Computed values

[PET-OMat-S+D3(BJ) (machine-learned potential)] CdRb2CsF5 (space group Immm, no. 71), -2.25% biaxial strain in the (100) plane: atomic volume = 21 Å³ per atom
[DFT-r2SCAN] Ga4As3Bi (space group Amm2, no. 38), Amm2 order: atomic volume = 25 Å³ per atom